| formula | space group | system | functional | remark | electron affinity [eV] | observed |
|---|---|---|---|---|---|---|
| ordered Cd$_{0.5}$Mg$_{0.5}$Te | P3m1, #156 | (11-20) face, 7.0 Å film | PBE | - | 3.52 | - |
| tetragonal ZnP$_{2}$ | - | (001) face, 9.2 Å film | PBE | - | 3.56 | - |
| BaNCSCl | P2$_{1}$/m, #11 | (010) face, 6.9 Å film | PBE0@PBE | - | 0.79 | - |
| ordered Ga$_{0.4}$Al$_{0.6}$As$_{0.8}$Sb$_{0.2}$ | R3m, #160 | (11-20) face, 8.3 Å film | PBE+D3(BJ) | - | 3.95 | - |
| CuInO2 | R3m | (11-20) surface, 6.9 Å film | r2SCAN | - | 4.65 | - |
| phenacite-type Ge$_{3}$N$_{4}$ | - | (0001) face, 4.6 Å film | PBEsol | - | 5.66 | - |
| GaAl4As5 | I-4 | (100) surface, 18.0 Å film | PBEsol | - | 4.35 | - |
| CdCl$_{2}$ | R-3m, #166 | isolated sheet, 4 layers | PBEsol+D3(BJ) | - | 4.40 | - |
| Hf4PtS8Se2 | Cm | sheet, 1 layer | r²SCAN+D3(BJ)-ATM | - | 5.04 | - |
| InBP$_{2}$ | R3m, #160 | (11-20) face, 3.6 Å film | PBE | - | 3.98 | - |
| orthorhombic tridymite (SiO2) | C2221 | (110) surface, 4.4 Å film | PBE | - | 2.97 | SiO2 (amorphous): electron affinity 0.9 eV (298 K) |
| BiSb | R3m, #160 | (11-20) face, 11.1 Å film | HSE06 | doubtful: the step to a band edge, which was taken from another method's bands, may not hold here | 4.20 | - |
| 4H-GaSe | - | isolated sheet, 3 layers | PBE+D3(BJ) | - | 4.05 | GaSe (phase not stated): electron affinity 3.35 eV |
| TlCsClI | P4mm, #99 | (110) face, 14.1 Å film | PBE | - | 1.99 | - |
| SnTiS$_{4}$ | C2/m, #12 | isolated sheet, 2 layers | r2SCAN | - | 6.40 | - |
| SnZrS$_{4}$ | P2/m, #10 | isolated sheet, 2 layers | PBE+D3(BJ) | - | 6.33 | - |
| AuH$_{4}$CoO$_{4}$ | P-1, #2 | isolated sheet, 2 layers | rVV10 | - | 3.29 | - |
| trigonal AsBrCu2 | P3m1 | (11-20) facet, 7.1 Å film | RPBE | - | 3.63 | - |
| Cd2SnO4 | Pbam | (010) surface, 14.9 Å film | PBE | - | 5.32 | - |
| Sb$_{2}$S$_{3}$ | - | isolated sheet | r2SCAN | - | 4.66 | - |
| BiTeCl | P6$_{3}$mc, #186 | isolated sheet, 2 layers | PBE+D3(BJ) | doubtful | 5.78 | - |
| BiSbSTe$_{2}$ | R3m, #160 | isolated sheet, 1 layer | PBE0@PBE | doubtful | 3.82 | - |
| Ga$_{3}$NPAs | P3m1, #156 | (11-20) face, 7.5 Å film | PBE | - | 4.30 | - |
| BN | - | sheet | PBEsol | - | 1.46 | - |